Calculated properties

| formula | case | theory | q_IAO(Ge) [e] | IAO atomic charge of the fluorine ligand [e] | mean IAO charge of the aqua ligands [e] | sum of IAO atomic charges over the OH ligand [e] | max q_IAO(H) [e] |
|---|---|---|---|---|---|---|---|
| [GeF(OH)(H₂O)₂] species in an aqueous medium | sawhorse geometry, spin singlet | ωB97M-V/SMD//B3LYP-D4 with no outer waters | 0.92 | -0.64 | 0.12 | -0.52 | 0.423 |